Simulation summary

Task: estimate the QSGW result for AlAsSSe3 [P1] (-0.8% uniaxial strain along [010]).
Answer: calculated electronic band gap 2.84 eV

Q: What does SevenNet-0+D3(BJ) (machine-learned potential) give for Ba2Bi2O5 [P21/c] (-0.75% uniaxial strain along [010])?
A: The volume is 18.8 Å3/atom.

Q: What does GGA-PBEsol give for BeLi2SiTe4 [P1]?
A: The E_f is -0.36 eV/atom.

Task: estimate the GW (G₀W₀@r2SCAN) result for Br6CaGe [Fm-3m].
Answer: calculated electronic band gap 2.08 eV